Simulation summary

PET-MAD-S 1.6 (machine-learned potential) predicts that the (110) surface of Cd2SPo (I-42d) (8.9 Å thick layer) has a surface energy of 0.33 J/m2.
LDA predicts that the (10-10) surface of CaSb (P6_3/mmc) (12.3 Å thick layer) (remark: doubtful: the k-mesh, or the interpolation on it, may be too coarse) has a surface energy of 0.58 J/m2.
HSE predicts that the (110) surface of InSnI3 (C2/m) (4.3 Å thick layer) has a surface energy of 0.06 J/m2.
r²SCAN gives the (100) surface of GaMoO4F (P4/nmm) (10.2 Å film) (remark: doubtful: it includes the strain energy of another functional's geometry) a surface energy of 0.52 J/m2.
optPBE-vdW predicts that the (10-10) surface of Zn3S2Te (P6_3mc) (6.8 Å thick layer) (remark: doubtful: it includes the strain energy of another functional's geometry) has a surface energy of 0.61 J/m2.
r²SCAN predicts that the (110) surface of NbCo2Al3 (P4/mmm) (4.0 Å thick layer) has a surface energy of 2.20 J/m2.
r2SCAN+D3(BJ)-ATM predicts that the (11-20) surface of ThCd2 (P6/mmm) (7.5 Å thick layer) has a surface energy of 1.19 J/m2.
vdW-DF-cx gives the (010) surface of NaAuSe2 (P2_1/c) (4.2 Å thick layer) (remark: doubtful: it includes the strain energy of another functional's geometry) a surface energy of 0.49 J/m2.